| Formula | Space group | Case | Theory | Remark | Result |
|---|---|---|---|---|---|
| hydroxylated hexagonal La2O3(0001), with 10.0 OH per nm² | - | Cl atom (in AlCl; bonded to Al) of the adsorbed product of the step O-H* + O-AlMeCl* → (O)2AlCl* + CH4 (earlier: AlMe2Cl monomer binds at O-H and loses Me as CH4), coverage 0.83 per nm² | r2SCAN ΔSCF on r2SCAN+rVV10 geometries | not checked against measurements; one of several forms of this termination; the surface is metastable, as it has a lower form; the product may have lower forms | initial-state part of the Cl 2p3/2 shift (relative to Cl bonded to Al in gaseous AlMe2Cl) -1.87 eV |
| amorphous Ga-Zn oxide (Ga:Zn = 1:2) | - | Zn atom (bonded to 4 O; 3.82 Å from the defect) at an O vacancy holding one H (charge -1; as H on metal; the missing O was bonded to 1 Ga and 3 Zn; nearest metals Zn at 1.8 Å, Zn at 1.9 Å, Ga at 2.3 Å, Zn at 2.4 Å and Zn at 3.3 Å) | HSE06 on r2SCAN geometries | such values missed their lab check; a learned potential made the glass; metals trap two of the electrons, and in HSE06 such forms are almost never as stable as charge +1; includes a lasting rearrangement of the glass | quadrupole coupling C_Q of ⁶⁷Zn 25.6 MHz |
| CH3 adsorbed on Mo(110) precovered with 2.3 (EtCp) per nm² | - | 1.75 nm² cell | rev-vdW-DF2 | this method missed its lab check on clean surfaces; the clean surface's cell may differ in width | change in adsorption energy from the clean surface (positive if weaker) 0.17 eV |
| hydroxylated α-cristobalite SiO2(101) (single silanols, 4.9 OH/nm²) | - | reaction O-H* + Al(OMe)3 → O-Al(OMe)2* + MeOH (first ligand exchange), 1.63 nm² cell | RPBE//r2SCAN+rVV10 | not checked against measurements | adsorption energy before reaction (negative if bound) -0.80 eV; reaction energy (from the separated reactants to the separated products) -0.88 eV; reaction energy (from the separated reactants to the separated products, at the best site found) -1.01 eV; reaction energy (from the separated reactants to the adsorbed products, before desorption) -1.49 eV; desorption energy of the gaseous product 0.61 eV |
| cubic GaAs | - | oxygen-for-arsenic substitution (O(As)), net spin 1 μB at charge 0 and 0 μB at charge -1 | HISS | one charge is never the lowest (negative U); such values missed their lab check | relaxation energy (charge -1, from the geometry of charge 0) 0.59 eV |
| alpha-quartz GeO2 | P3121 | yttrium-for-germanium substitution paired with a fluorine-for-oxygen substitution (Y(Ge)–F(O)), in its lowest form at each charge | DD-r2SCAN | not checked against measurements | lowest principal value of the elastic dipole (positive if it expands the crystal) (charge -2, Fermi level at the valence band top) 2.4 eV; middle principal value of the elastic dipole (positive if it expands the crystal) (charge -2, Fermi level at the valence band top) 2.8 eV; highest principal value of the elastic dipole (positive if it expands the crystal) (charge -2, Fermi level at the valence band top) 11.4 eV |
| B-Nb2O5 | C2/c | interstitial W | r2SCAN with HSE06 band edges | a lower state may be missing; spin-orbit coupling matters here, and is left out; less sure for a partly filled d or f shell; the host's gap is unsure | transition level above valence band (+2/0) 3.38 eV; transition level below conduction band (+2/0) 0.68 eV |
| otherwise Cl-passivated Ge(001)-2×1 surface | - | reaction GeH2(g) → GeH2* (addition to dangling bonds; the Ge atom bridges the two sites) at the two atoms of one dimer (bare Ge and bare Ge), 2.56 nm² cell | r2SCAN+rVV10 | not checked against measurements | reaction energy (from the separated reactants to the product) -2.80 eV |
| amorphous In-Ga oxide (In:Ga = 2:1) | - | In atom (bonded to 6 O; 3.08 Å from the defect) at an O vacancy with one H 4.4 Å away (charge +1; as H on metal; the missing O was bonded to 1 In and 2 Ga; the metals nearest to the vacant site are Ga at 2.1 Å, Ga at 2.5 Å, In at 2.7 Å, In at 3.1 Å and Ga at 3.2 Å) | HSE06 on r2SCAN geometries | such values missed their lab check, which had only other elements; a learned potential made the glass | quadrupole coupling C_Q of ¹¹⁵In 284 MHz |
| surface reaction HCOOH_ads → CHOH_ads + O_ads on Ir(211) with 1.8 × 10¹⁴ cm⁻² of preadsorbed CH2CHCH2 | - | 1.09 nm² cell | RPBE//rev-vdW-DF2 | - | activation barrier from the adsorbed reactant 0.81 eV; reverse activation barrier from the separately adsorbed products 1.34 eV; energy of the transition state less that on the clean surface, both relative to the gas 0.20 eV |
| 3-atom tin cluster on an unsupported MoS2 monolayer with one out of 16 upper-layer S atoms missing | - | lowest form found, unreacted with the surface | rev-vdW-DF2 | the same calculation in r2SCAN+rVV10 missed its lab check; each separated part has a vacancy of its own; the flat form isn't level | binding energy per atom against isolated adatoms (positive if bound) -0.45 eV; energy to detach one atom as an isolated adatom -0.78 eV |
| gas-phase dissociation SiCl2(NMe2)2⁺ → SiCl2(NMe2) + NMe2⁺ (rearranged) | - | - | ωB97M-V//ωB97X-D3(BJ) | not checked against measurements | dissociation energy at 0 K 1.91 eV |
| bilayer of GaSe-type In2SSe (S-In-In-Se from the bottom) on InSe sliding from AbbA BaaB to AbbA CbbC stacking | - | sites lettered from the bottom, anions in capitals, strained to a common lattice | LDA | not checked against measurements | lattice constant 3.913 Å; change in the electrostatic potential step (vacuum above minus below) 14.6 mV; switchable 2D polarization (half the magnitude of the change in the vertical dipole per area) 0.065 pC/m; sliding barrier (out of AbbA CbbC stacking) 25.14 meV per unit cell; sliding barrier per area (out of AbbA CbbC stacking) 1.896 meV/Å²; sliding barrier (out of AbbA BaaB stacking) 18.43 meV per unit cell |
| SiH3Cl adsorbed on the CH2CHCH2-precovered (1.7 nm⁻²), Ni/Si-terminated NiSi(111) surface | - | 1.16 nm² cell | r2SCAN+rVV10//rev-vdW-DF2 | the same calculation in rev-vdW-DF2 missed its lab check on clean surfaces | adsorption energy (negative if bound) -0.63 eV |
| YAG (Al5Y3O12) | Ia-3d | bromine-for-oxygen substitution (Br(O)), with the pure elements as reservoirs | r2SCAN with HSE06 band edges | not checked against measurements | formation energy with Fermi level in mid gap 5.88 eV; most stable charge with Fermi level in mid gap 1 e |
| dissociation of adsorbed cyclo[C(CH3)(SiH3)CHCHCHCH] into adsorbed cyclo[C(CH3)(SiH2)CHCHCHCH] and adsorbed H on the Si-terminated (210) surface of HfSi (cell axes ordered b < c < a) | - | - | harmonic transition-state theory on rev-vdW-DF2 | this method missed its lab check on barriers | log10 of the forward rate constant in s⁻¹ (200 °C) 12.0; log10 of the forward rate constant in s⁻¹ (300 °C) 12.0; log10 of the forward rate constant in s⁻¹ (400 °C) 12.1; log10 of the backward rate constant in s⁻¹ (300 °C, per site at unit coverages) 12.6; log10 of the reaction probability per collision from the gas (300 °C) 0.0 |